Compound & Symmetry & Case & Theory & Remark & Surface energy [J m-2] \\
\hline
(100)-oriented orthorhombic titanium selenide TiSe surface & Pnma, No. 62 & 12.8 Å thick & PBEsol & - & 1.8 \\
(10$\bar{1}$0)-oriented hexagonal Sc-Hf compound ScHf$_{3}$ surface & P6$_{3}$/mmc, No. 194 & 11.1 Å thick & rVV10 & doubtful: it includes the strain energy of another functional's geometry & 1.8 \\
R-Nb2O5 & C2/m & (110) surface, 3.7 Å film & PBE & - & 0.6 \\
(11$\bar{2}$0)-oriented hexagonal ordered Hf$_{0.5}$Zr$_{0.5}$N surface & P$\bar{6}$m2, No. 187 & 4.7 Å thick & PBEsol & - & 2.8 \\
(010)-oriented monoclinic ordered In$_{0.5}$Al$_{0.5}$Sb surface & Cm, No. 8 & 8.6 Å thick & PBE & - & 0.3 \\
(110)-oriented tetragonal Na-Sc-Hg-Cd compound NaScHgCd surface & P4mm, No. 99 & 4.9 Å thick & revPBE & doubtful: it includes the strain energy of another functional's geometry & 0.7 \\
(110)-oriented rock-salt MnO surface & Fm$\bar{3}$m, No. 225 & 6.3 Å thick & MACE-MPA-0 (machine-learned potential) & not the ground state & 1.3 \\
(110)-oriented tetragonal Mn-Ni-Zn compound MnNiZn$_{2}$ surface & P4/mmm, No. 123 & 7.4 Å thick & LDA & - & 2.1 \\
(110)-oriented CaC2-type LaC$_{2}$ surface & - & 14.0 Å thick & PBE & - & 0.5 \\
(100)-oriented orthorhombic MgZn$_{4}$SeTe$_{4}$ surface & Imm2, No. 44 & 8.7 Å thick & PBEsol & doubtful: it includes the strain energy of another functional's geometry & 0.4 \\
Cu2O & Pn-3m & (111) surface, 5.0 Å film & PET-OMat-S+D3(BJ) (machine-learned potential) & - & 1.2 \\
(101)-oriented tetragonal ruthenium nickel silicide RuNiSi$_{4}$ surface & P4/mmm, No. 123 & 12.7 Å thick & PBEsol & doubtful: the cells may differ in a second way, such as a distortion that only some of them made, so their differences needn't come from the stated change & 1.2 \\